Calculations on the O_{S} defect (2-fold site) in monoclinic PdGeS2Se (No. 12) (1/12 substitution) with r2SCAN meta-GGA (remark: doubtful: it includes the strain energy of another functional's geometry) yield an energy of substitution of -1.37 eV.
With DFT-LDA, we obtain for rhombohedral Cd4Zn3S6Se (No. 160) a computed maximum gap around the Fermi energy of 0.690 eV and a computed energy separation between the highest filled and lowest empty states of 0.690 eV.